Simulation summary

O-back-bonded Si dangling bond (two Si neighbours plus one O) near SiO2 on Si(001), model 3, 0.7 Å into the Si from interface 2, total charge 0, reaction: Si-H + HF → Si-F + H2 / r²SCAN+rVV10 (remark: one path at one site in one model; an end point may not be fully relaxed; not checked against measurements) / forward reaction barrier 1.22 eV
SiO2 on biaxially strained Si0.5Ge0.5(001) (in-plane lattice constant of Si), Si dangling bond (backed by two Si and one Ge, a centre of the Pb family) near the interface, 0.9 Å into the Si0.5Ge0.5 from interface 1, total charge 0, reaction: Si-H + H2O → Si-OH + H2 / RPBE (remark: one path at one site in one model; the reactants have a lower arrangement; not checked against measurements) / forward reaction barrier 1.24 eV / ΔE = E_final − E_initial -0.50 eV
V_O close to an interface of Si(001)/SiO2/Al-doped HfO2, 0.8 Å into the amorphous SiO2 from interface 2, the first interface of SiO2 with HfO2, total charge 0, reaction: Si-Si + a free H atom → Si• + H-Si, or a bridge of H / LC-ωPBE (remark: one path at one site in one model; may include a change elsewhere in the stack; not checked against measurements) / forward reaction barrier 0.05 eV / energy of the transition state relative to the final state 0.93 eV / ΔE = E_final − E_initial -0.88 eV